Simulation summary

AlTa3C2 MAX phase, free holes by HSE06 + spin-orbit coupling => Seebeck coefficient at 600 K and a carrier concentration of 1e+18 cm⁻³ -17 μV K⁻¹, Seebeck coefficient at 600 K and a carrier concentration of 1e+19 cm⁻³ -14 μV K⁻¹, Seebeck coefficient at 600 K and a carrier concentration of 1e+20 cm⁻³ 16 μV K⁻¹, Seebeck coefficient at 600 K and a carrier concentration of 1e+21 cm⁻³ 66 μV K⁻¹
Sr5P4 in Cmce, free holes by r2SCAN + spin-orbit coupling (remark: The undoped crystal's own electrons and holes change the coefficient by 10 μV/K or more up to 10¹⁸ per cm³ at 900 K, and the second set's often at heavier doping and lower temperature too. Those values hang on the gap, and on giving electrons and holes the same relaxation time. r2SCAN usually makes a gap too narrow. HSE06 gives these bands a gap of 1.49 eV) => Seebeck coefficient at 600 K and a carrier concentration of 1e+18 cm⁻³ 606 μV K⁻¹, Seebeck coefficient at 600 K and a carrier concentration of 1e+19 cm⁻³ 408 μV K⁻¹, Seebeck coefficient at 600 K and a carrier concentration of 1e+20 cm⁻³ 212 μV K⁻¹, Seebeck coefficient at 600 K and a carrier concentration of 1e+21 cm⁻³ 46 μV K⁻¹
Ba3Si4P6 in P21/m, electrons by HSE06 + spin-orbit coupling => Seebeck coefficient at 600 K and a carrier concentration of 1e+18 cm⁻³ -541 μV K⁻¹, Seebeck coefficient at 600 K and a carrier concentration of 1e+19 cm⁻³ -345 μV K⁻¹, Seebeck coefficient at 600 K and a carrier concentration of 1e+20 cm⁻³ -163 μV K⁻¹, Seebeck coefficient at 600 K and a carrier concentration of 1e+21 cm⁻³ -44 μV K⁻¹
Mg2Ge3O8 in C2/m, free holes by r2SCAN + spin-orbit coupling => Seebeck coefficient at 600 K and a carrier concentration of 1e+18 cm⁻³ 858 μV K⁻¹, Seebeck coefficient at 600 K and a carrier concentration of 1e+19 cm⁻³ 659 μV K⁻¹, Seebeck coefficient at 600 K and a carrier concentration of 1e+20 cm⁻³ 461 μV K⁻¹, Seebeck coefficient at 600 K and a carrier concentration of 1e+21 cm⁻³ 264 μV K⁻¹
Zn4B6O12S in I-43m, mobile electrons by HSE06 + spin-orbit coupling => Seebeck coefficient at 600 K and a carrier concentration of 1e+18 cm⁻³ -498 μV K⁻¹, Seebeck coefficient at 600 K and a carrier concentration of 1e+19 cm⁻³ -302 μV K⁻¹, Seebeck coefficient at 600 K and a carrier concentration of 1e+20 cm⁻³ -128 μV K⁻¹
WInBiO6 in P-31c, mobile electrons by HSE06 + spin-orbit coupling => Seebeck coefficient at 600 K and a carrier concentration of 1e+18 cm⁻³ -617 μV K⁻¹, Seebeck coefficient at 600 K and a carrier concentration of 1e+19 cm⁻³ -420 μV K⁻¹, Seebeck coefficient at 600 K and a carrier concentration of 1e+20 cm⁻³ -228 μV K⁻¹, Seebeck coefficient at 600 K and a carrier concentration of 1e+21 cm⁻³ -75 μV K⁻¹
sulvanite Cu3NbSe4 in P-43m, holes by HSE06 + spin-orbit coupling => Seebeck coefficient at 600 K and a carrier concentration of 1e+18 cm⁻³ 642 μV K⁻¹, Seebeck coefficient at 600 K and a carrier concentration of 1e+19 cm⁻³ 445 μV K⁻¹, Seebeck coefficient at 600 K and a carrier concentration of 1e+20 cm⁻³ 256 μV K⁻¹, Seebeck coefficient at 600 K and a carrier concentration of 1e+21 cm⁻³ 106 μV K⁻¹
LaCuZnP2 in P3m1, holes by HSE06 + spin-orbit coupling => Seebeck coefficient at 600 K and a carrier concentration of 1e+18 cm⁻³ 342 μV K⁻¹, Seebeck coefficient at 600 K and a carrier concentration of 1e+19 cm⁻³ 349 μV K⁻¹, Seebeck coefficient at 600 K and a carrier concentration of 1e+20 cm⁻³ 180 μV K⁻¹, Seebeck coefficient at 600 K and a carrier concentration of 1e+21 cm⁻³ 74 μV K⁻¹
ZrPbO3 in R-3c, mobile electrons by HSE06 + spin-orbit coupling => Seebeck coefficient at 600 K and a carrier concentration of 1e+18 cm⁻³ -596 μV K⁻¹, Seebeck coefficient at 600 K and a carrier concentration of 1e+19 cm⁻³ -399 μV K⁻¹, Seebeck coefficient at 600 K and a carrier concentration of 1e+20 cm⁻³ -212 μV K⁻¹, Seebeck coefficient at 600 K and a carrier concentration of 1e+21 cm⁻³ -88 μV K⁻¹
Ti3O3N2 in Cmcm, mobile electrons by r2SCAN + spin-orbit coupling => Seebeck coefficient at 600 K and a carrier concentration of 1e+18 cm⁻³ -677 μV K⁻¹, Seebeck coefficient at 600 K and a carrier concentration of 1e+19 cm⁻³ -479 μV K⁻¹, Seebeck coefficient at 600 K and a carrier concentration of 1e+20 cm⁻³ -286 μV K⁻¹, Seebeck coefficient at 600 K and a carrier concentration of 1e+21 cm⁻³ -115 μV K⁻¹
Ag9BS6 in P1, mobile electrons by HSE06 + spin-orbit coupling => Seebeck coefficient at 600 K and a carrier concentration of 1e+18 cm⁻³ -373 μV K⁻¹, Seebeck coefficient at 600 K and a carrier concentration of 1e+19 cm⁻³ -187 μV K⁻¹, Seebeck coefficient at 600 K and a carrier concentration of 1e+20 cm⁻³ -59 μV K⁻¹
Cu3AsSeS3 in Cm, mobile electrons by r2SCAN + spin-orbit coupling (remark: The undoped crystal's own electrons and holes change the coefficient by 10 μV/K or more up to 10²⁰ per cm³ at 300 K, up to 10²⁰ at 600 K and up to 10²¹ at 900 K, and the second set's often at heavier doping and lower temperature too. Those values, of which some even have their sign reversed, hang on the overlap, and on giving electrons and holes the same relaxation time. r2SCAN can close a real gap. HSE06 gives these bands a gap of 0.39 eV) => Seebeck coefficient at 600 K and a carrier concentration of 1e+18 cm⁻³ 45 μV K⁻¹, Seebeck coefficient at 600 K and a carrier concentration of 1e+19 cm⁻³ 43 μV K⁻¹, Seebeck coefficient at 600 K and a carrier concentration of 1e+20 cm⁻³ 21 μV K⁻¹, Seebeck coefficient at 600 K and a carrier concentration of 1e+21 cm⁻³ -57 μV K⁻¹
NbScMg2N4 in P2/m, free holes by HSE06 + spin-orbit coupling => Seebeck coefficient at 600 K and a carrier concentration of 1e+18 cm⁻³ 641 μV K⁻¹, Seebeck coefficient at 600 K and a carrier concentration of 1e+19 cm⁻³ 444 μV K⁻¹, Seebeck coefficient at 600 K and a carrier concentration of 1e+20 cm⁻³ 264 μV K⁻¹, Seebeck coefficient at 600 K and a carrier concentration of 1e+21 cm⁻³ 123 μV K⁻¹
double perovskite NbInCa2O6, mobile electrons by HSE06 + spin-orbit coupling => Seebeck coefficient at 600 K and a carrier concentration of 1e+18 cm⁻³ -640 μV K⁻¹, Seebeck coefficient at 600 K and a carrier concentration of 1e+19 cm⁻³ -443 μV K⁻¹, Seebeck coefficient at 600 K and a carrier concentration of 1e+20 cm⁻³ -258 μV K⁻¹, Seebeck coefficient at 600 K and a carrier concentration of 1e+21 cm⁻³ -111 μV K⁻¹
CaGaTaO5 in C2/c, holes by r2SCAN + spin-orbit coupling => Seebeck coefficient at 600 K and a carrier concentration of 1e+18 cm⁻³ 776 μV K⁻¹, Seebeck coefficient at 600 K and a carrier concentration of 1e+19 cm⁻³ 578 μV K⁻¹, Seebeck coefficient at 600 K and a carrier concentration of 1e+20 cm⁻³ 380 μV K⁻¹, Seebeck coefficient at 600 K and a carrier concentration of 1e+21 cm⁻³ 187 μV K⁻¹
NaCu3Te2 in R-3m, electrons by r2SCAN + spin-orbit coupling (remark: The undoped crystal's own electrons and holes change the coefficient by 10 μV/K or more up to 10¹⁸ per cm³ at 600 K and up to 10¹⁹ at 900 K, and the second set's often at heavier doping and lower temperature too. Those values hang on the gap, and on giving electrons and holes the same relaxation time. r2SCAN usually makes a gap too narrow. HSE06 gives these bands a gap of 0.79 eV) => Seebeck coefficient at 600 K and a carrier concentration of 1e+18 cm⁻³ -309 μV K⁻¹, Seebeck coefficient at 600 K and a carrier concentration of 1e+19 cm⁻³ -164 μV K⁻¹, Seebeck coefficient at 600 K and a carrier concentration of 1e+20 cm⁻³ -135 μV K⁻¹
YBO2Se in Cmc21, holes by HSE06 + spin-orbit coupling => Seebeck coefficient at 600 K and a carrier concentration of 1e+18 cm⁻³ 587 μV K⁻¹, Seebeck coefficient at 600 K and a carrier concentration of 1e+19 cm⁻³ 389 μV K⁻¹, Seebeck coefficient at 600 K and a carrier concentration of 1e+20 cm⁻³ 192 μV K⁻¹, Seebeck coefficient at 600 K and a carrier concentration of 1e+21 cm⁻³ 34 μV K⁻¹
SmCsS2 in R-3m, free holes by HSE06 => Seebeck coefficient at 600 K and a carrier concentration of 1e+18 cm⁻³ 694 μV K⁻¹, Seebeck coefficient at 600 K and a carrier concentration of 1e+19 cm⁻³ 496 μV K⁻¹, Seebeck coefficient at 600 K and a carrier concentration of 1e+20 cm⁻³ 303 μV K⁻¹, Seebeck coefficient at 600 K and a carrier concentration of 1e+21 cm⁻³ 147 μV K⁻¹
TcP3 in Pnma, mobile electrons by HSE06 + spin-orbit coupling => Seebeck coefficient at 600 K and a carrier concentration of 1e+18 cm⁻³ -641 μV K⁻¹, Seebeck coefficient at 600 K and a carrier concentration of 1e+19 cm⁻³ -445 μV K⁻¹, Seebeck coefficient at 600 K and a carrier concentration of 1e+20 cm⁻³ -263 μV K⁻¹, Seebeck coefficient at 600 K and a carrier concentration of 1e+21 cm⁻³ -132 μV K⁻¹
wurtzite MgTe in P63mc, free holes by HSE06 + spin-orbit coupling => Seebeck coefficient at 600 K and a carrier concentration of 1e+18 cm⁻³ 637 μV K⁻¹, Seebeck coefficient at 600 K and a carrier concentration of 1e+19 cm⁻³ 439 μV K⁻¹, Seebeck coefficient at 600 K and a carrier concentration of 1e+20 cm⁻³ 246 μV K⁻¹, Seebeck coefficient at 600 K and a carrier concentration of 1e+21 cm⁻³ 88 μV K⁻¹
CdCu2GeTe3S in Cm, mobile electrons by HSE06 + spin-orbit coupling => Seebeck coefficient at 600 K and a carrier concentration of 1e+18 cm⁻³ -435 μV K⁻¹, Seebeck coefficient at 600 K and a carrier concentration of 1e+19 cm⁻³ -247 μV K⁻¹, Seebeck coefficient at 600 K and a carrier concentration of 1e+20 cm⁻³ -104 μV K⁻¹
SrTi4(PO4)6 in R-3, holes by HSE06 + spin-orbit coupling (remark: The holes are so heavy that they may hop rather than move in bands, which the calculation assumes) => Seebeck coefficient at 600 K and a carrier concentration of 1e+18 cm⁻³ 810 μV K⁻¹, Seebeck coefficient at 600 K and a carrier concentration of 1e+19 cm⁻³ 612 μV K⁻¹, Seebeck coefficient at 600 K and a carrier concentration of 1e+20 cm⁻³ 413 μV K⁻¹, Seebeck coefficient at 600 K and a carrier concentration of 1e+21 cm⁻³ 211 μV K⁻¹
Sn2Ru3Nb2 in R3m, mobile electrons by HSE06 + spin-orbit coupling => Seebeck coefficient at 600 K and a carrier concentration of 1e+18 cm⁻³ -529 μV K⁻¹, Seebeck coefficient at 600 K and a carrier concentration of 1e+19 cm⁻³ -339 μV K⁻¹, Seebeck coefficient at 600 K and a carrier concentration of 1e+20 cm⁻³ -157 μV K⁻¹, Seebeck coefficient at 600 K and a carrier concentration of 1e+21 cm⁻³ -40 μV K⁻¹
In2CuAgSe4 in I-4, free holes by r2SCAN + spin-orbit coupling (remark: The undoped crystal's own electrons and holes change the coefficient by 10 μV/K or more up to 10¹⁸ per cm³ at 300 K, up to 10¹⁹ at 600 K and up to 10²⁰ at 900 K, and the second set's often at heavier doping and lower temperature too. Those values, of which some even have their sign reversed, hang on the gap, and on giving electrons and holes the same relaxation time. r2SCAN usually makes a gap too narrow. HSE06 gives these bands a gap of 0.77 eV) => Seebeck coefficient at 600 K and a carrier concentration of 1e+18 cm⁻³ -92 μV K⁻¹, Seebeck coefficient at 600 K and a carrier concentration of 1e+19 cm⁻³ 133 μV K⁻¹, Seebeck coefficient at 600 K and a carrier concentration of 1e+20 cm⁻³ 268 μV K⁻¹, Seebeck coefficient at 600 K and a carrier concentration of 1e+21 cm⁻³ 124 μV K⁻¹